First-principles data

| Crystal | Symmetry | System | Method | Remark | Result |
|---|---|---|---|---|---|
| hydroxylated monoclinic HfO2 (-111) with terminal and bridging OH densities of 2.3 and 2.3 nm⁻² respectively | - | reaction O-H* + ZnMe2 → O-ZnMe* + CH4 (first ligand exchange), A_cell = 1.31 nm² | HSE06-D3(BJ)//r2SCAN+rVV10 | the reference surface relaxed to a lower form | computed electronic gap of the thin slab model with its surface states prior to the reaction step 5.86 eV; slab HOMO energy vs. vacuum before reaction -7.54 eV; E_LUMO − E_vac of the slab before reaction -1.68 eV; computed transition-state bandgap of the thin slab with surface states included 5.26 eV; computed energy gap of the reacted thin slab including surface states once any gaseous product has left 5.46 eV; E_HOMO (slab, vs. vacuum, after reaction, any gas product removed) -6.90 eV |
| N_O substitutional defect near the Al2O3/Al0.25Ga0.75N(0001) interface | - | Al2O3/Al0.25Ga0.75N interface #1 (Ga-polar, (0001)), 2.8 Å on the amorphous Al2O3 side, bonded to 4 Al | DFT (r2SCAN) | one site in one model; a metastable level in HSE06; includes a wider rearrangement of the stack; its depth differs with its charge; the same calculation in HSE06 missed its lab check | energy of the +1/0 transition level relative to the valence-band edge of Al0.25Ga0.75N 1.44 eV |
| 4H-SiC | P6_3mc | magnesium–aluminum defect pair (MgSi–AlSi), 4H polytype, charge -1, spin 1, on the hexagonal site of Si and the quasi-cubic site of Si, about Cs symmetry, nucleus: C with 2 Si at 1.82 to 1.83 Å, 1 Al at 1.96 Å and 1 Mg at 2.13 Å, with the most spin | hybrid DFT (HSE06) | - | principal ¹³C hyperfine coupling constant of smallest magnitude -3.57 MHz; intermediate-magnitude principal value of the ¹³C hyperfine tensor -6.52 MHz; ¹³C hyperfine tensor eigenvalue with the largest absolute value 73.8 MHz; core-polarization contribution to the ¹³C isotropic hyperfine coupling constant -31.5 MHz |
| α-cristobalite SiO2(101) with 4.9 single silanols per nm² | - | band of the O-H stretch of hydrogen-bonded OH bonded to Si (one mode per cell) at the reacting site before the step O-Hf(C5H5)2Cl* + H2O → O-Hf(C5H5)2(OH)* + HCl (earlier: HfCp2Cl2 binds at O-H and loses Cl as HCl), 1.6 nm² cell | rev-vdW-DF2 | not checked against measurements | integrated IR absorption intensity per cell, polarised along the surface normal 170 km/mol |
| TaB2 | P6/mmm | vacancy-mediated ruthenium diffusion, Ta-site substitutional–vacancy pair, vacancy also on the Ta site | RPBE on r2SCAN geometries | not checked against measurements; activation energies built on it missed their lab check | migration energy in the (001) plane 4.59 eV; E_m (3D), upper bound 7.34 eV; maximum saddle-point energy of the dopant-moving jumps, with the lowest dopant–vacancy pair as zero 2.57 eV |
| amorphous In-Zn oxide (In:Zn = 1:1) | - | O atom (bonded to 2 In and 1 Zn; 3.18 Å from the defect) at interstitial H (charge +1; as a hydroxyl; nearest metals In at 2.6 Å, Zn at 2.6 Å, In at 2.6 Å, In at 2.7 Å and In at 3.2 Å) | DFT (r2SCAN) | such values missed their lab check; a learned potential made the glass | ¹⁷O C_Q 5.15 MHz; asymmetry η_Q of the quadrupole coupling tensor 0.35 |
| the reaction HI* → H* + I* on Ru(0001) precovered with 2.9 CH2CHCH2 per nm² | - | 1.02 nm² cell | RPBE//rev-vdW-DF2 | not checked against measurements | ΔE_r (each adsorbed species calculated separately) -2.28 eV |
| amorphous InZnO_x (In/Zn = 1/2) | - | O atom (bonded to 2 In and 2 Zn; to 2 In and 1 Zn without the defect; 3.63 Å from the defect) at an O vacancy with one H 4.2 Å away (charge -1; as H on metal; the missing O was bonded to 2 In and 2 Zn; the metals nearest to the vacant site are In at 1.6 Å, Zn at 2.0 Å, Zn at 2.5 Å, In at 3.1 Å and Zn at 3.3 Å) | LAK on r2SCAN geometries | such values missed their lab check; a learned potential made the glass; it may ionize in a larger cell; metals trap two of the electrons, and in HSE06 such forms are almost never as stable as charge +1 | ¹⁷O C_Q -2.75 MHz |
| heavily yttrium-doped InP (F-43m, 1.2×10²¹ dopant atoms/cm³ on 6.25% of the indium sites) | - | periodic dopant array, charge state q = 0, cell fixed to the undoped r2SCAN+rVV10 lattice, no SOC | TASK on r2SCAN geometries | not checked against measurements | mean energy of the second-lowest Y d level in the conduction band above the valence band edge 4.98 eV; lower edge of the second-lowest Y d resonance in the conduction band relative to the valence band maximum 4.56 eV; E_top of the second-lowest Y d conduction-band level − E_VBM 5.26 eV; occupation of the second-lowest Y d level in the conduction band 0.0 %; Y character of the second-lowest Y d resonance in the conduction band 32 % |
| polar Pca2₁ phase of HfO2 with 6.25 cat.% Ba and 12.5 cat.% Nb | - | cell and ions relaxed to zero stress, single Hf26Nb4Ba2O64 SQS cell, single-domain state, 1 along the long axis, 3 along P measured from the fluorite phase | DFT-LDA | not checked against measurements | piezoelectric coefficient d33 -1.9 pm/V; piezoelectric coefficient d31 -2.7 pm/V; piezoelectric coefficient d32 -3.5 pm/V; piezoelectric coefficient d15 -2.8 pm/V; piezoelectric coefficient d24 7.2 pm/V; effective thin-film piezoelectric constant d33,f, clamped in plane, along c -4.05 pm/V |
| the gas-phase protolysis MoClF3 + HF → MoF4 + HCl | - | - | transition-state theory with Eckart tunneling on ωB97M-V//ωB97X-D3(BJ) | this method missed its lab check on rates | log10 of the high-pressure-limit rate constant (cm³ molecule⁻¹ s⁻¹) at 100 °C -17.9; log10 of the high-pressure-limit rate constant (cm³ molecule⁻¹ s⁻¹) at 200 °C -16.8; log10 of the high-pressure-limit rate constant (cm³ molecule⁻¹ s⁻¹) at 300 °C -16.1; log10 of the high-pressure-limit rate constant (cm³ molecule⁻¹ s⁻¹) at 400 °C -15.6 |
| the gas-phase ligand exchange TiH3I + BH3 → TiH4 + BH2I | - | - | PBE0-D3(BJ)//ωB97X-D3(BJ) | not checked against measurements | ΔH_r(T = 298 K) 121.1 kJ mol⁻¹ |
| single hydrogen atom at an oxygen vacancy site in amorphous In-Ga-Sn oxide, cation ratio In:Ga:Sn = 1:1:1 | - | - | DFT (r2SCAN) | a learned potential made the glass; not checked against measurements; in r2SCAN it would probably ionise first at some sites | SD over sites of the lowest one-hop barrier from H on a metal to a hydroxyl, charge state +1 0.49 eV |
| amorphous phase of In-Ga-Zn-O with 4:1:1 cation stoichiometry | - | O atom (neighbours In at 2.02 Å (which has 5 O), In at 2.03 Å (6 O), Zn at 2.09 Å (5 O); 3.99 Å from the defect) at an O vacancy (charge +2; the missing O was bonded to 4 In; nearest metals In at 2.0 Å, In at 2.6 Å, In at 2.6 Å, In at 2.7 Å and In at 3.6 Å) | r2SCAN ΔSCF | not checked against measurements; a learned potential made the glass; includes a lasting rearrangement of the glass; without the cell's charged background, about 0.2 eV higher per unit of positive charge | XPS chemical shift ΔE_b of the O 1s level relative to its mean in the defect-free film -0.74 eV |
| neutral loss of O2CH on electron ionization of gaseous Ni(O2CH)2 (products: Ni(O2CH)⁺ + O2CH + 2 e⁻) | - | - | CCSD(T)//ωB97X-D3(BJ) | not checked against measurements; a ground state's spin is unsure | reaction threshold energy from thermochemistry at 0 K 12.77 eV |
| otherwise clean Si(001)-2×1 | - | reaction SiH2Cl* → SiH2* + Cl* (decomposition of an adsorbed fragment; the group's Cl moves to a surface Si atom that is three or more bonds from its site, and its Si atom bonds to a surface Si atom that is two bonds from its site) at the two atoms of one dimer (Si-SiH2Cl and Si-Cl), 2.36 nm² cell | RPBE//r2SCAN+rVV10 | not checked against measurements; a state with two lone dangling bonds may have a lower, spin-polarized form; the reference surface relaxed to a lower form | ΔE_rxn -0.25 eV |
| zinc-blende GaAs | F-43m | Ga on As's site next to interstitial H, charge 0, spin 1/2, about Cs symmetry, nucleus: As with 4 Ga at 2.44 to 2.46 Å, 4.11 Å from the atom with the most spin, mean of 2 alike | hybrid DFT (HSE06) | - | ⁷⁵As nuclear quadrupole coupling constant 12.4 MHz; asymmetry of the EFG tensor 0.20; integrated spin magnetization in the atom's Voronoi volume 0.039 electrons; site-projected net spin of s character (PAW sphere) 0.002 electrons; site-projected net spin of p character (PAW sphere) 0.019 electrons; d-projected spin magnetization within the atom's PAW sphere 0.001 electrons |
| the reaction CHNH* → CH* + NH* on Sc/Si-terminated ScSi(010) (axes c < a < b) | - | - | harmonic transition-state theory on r2SCAN+rVV10//rev-vdW-DF2 | the same calculation in rev-vdW-DF2 missed its lab check on barriers | lg(k_fwd/s⁻¹) at 200 °C 0.6; lg(k_fwd/s⁻¹) at 300 °C 2.8; lg(k_fwd/s⁻¹) at 400 °C 4.4; log10 of the reverse rate coefficient in s⁻¹ per surface site at 300 °C, for unit coverages of the reacting species 0.6 |
| Nb2N | P-31m | Os migration by the vacancy mechanism, on Nb's site, paired with a vacancy of Nb | RPBE on r2SCAN geometries | not checked against measurements; activation energies built on it missed their lab check | migration energy in the (001) plane 2.95 eV; E_m (3D), upper bound 3.52 eV; maximum saddle-point energy of the dopant-moving jumps, with the lowest dopant–vacancy pair as zero 2.34 eV |
| wz-AlN:Zn,Ti with 8.33% Zn and 8.33% Ti as percentages of all cation sites | - | (0001) film, in-plane biaxial strain +2%, a single quasi-random Al40Zn4Ti4N48 configuration, best (lowest) unconstrained path found for reversing P in 48 f.u. | HSE06 on r2SCAN+rVV10 geometries | not checked against measurements | energy barrier to polarisation reversal, ΔE_b 70.1 meV per formula unit |
| the aqueous cleavage of the Ge-Ge bond of GeH2(OH)-GeH3 (a cluster model of germanium) by F⁻ with NH4⁺ | - | 3 further explicit waters, etchant at 1 mol/L, its parts already together, associative path | r2SCAN-D4/SMD//B3LYP-D4 | this method missed its lab check | reactant-complex free energy at 25 °C, referenced to the free reactants 19.7 kJ mol⁻¹; ΔG of the first intermediate (adduct) vs. separated reactants at 25 °C 32.9 kJ mol⁻¹; ΔG(TS2, Ge–Ge cleavage) vs. separated reactants at 25 °C 117.6 kJ mol⁻¹; Gibbs free energy change at 25 °C from the separated reactants to the second intermediate, with the bond broken and a new group bonded to the central atom 108.3 kJ mol⁻¹; G(TS3, H transfer) − G(isolated reactants) at 25 °C 109.1 kJ mol⁻¹; relative Gibbs energy of the post-reaction complex (25 °C, separated reactants as zero) 31.5 kJ mol⁻¹ |
| Cl occupying the oxygen site in a-Ga2O3 | - | site mean | HSE06 (relaxed in HSE06) | a learned potential made the glass; not checked against measurements | Fermi level, counted upwards from the conduction band minimum, at which the ion takes two electrons and parts into a neutral O vacancy and a distant ion (charge +1) -0.44 eV |
| amorphous quaternary In-Ga-Sn-O oxide, In:Ga:Sn = 4:1:1 by atom count | - | - | DFT (r2SCAN) | a learned potential made the glass; this method missed its lab check | density 6.61 g/cm³ |
| wurtzite GaN | P63mc | Cd on Ga's site next to interstitial Li, charge +1, spin 1/2, about Cs symmetry, nucleus: N with 3 Ga at 1.94 to 1.95 Å and 1 Cd at 2.19 Å, with the most spin | PBEsol on HSE06 geometries | - | isotropic hyperfine parameter A_iso of ¹⁴N 6.08 MHz; ¹⁴N anisotropic hyperfine constant b (A∥ = a + 2b) 9.36 MHz; ¹⁴N NQCC 0.84 MHz; integrated spin magnetization in the atom's Voronoi volume 0.197 electrons |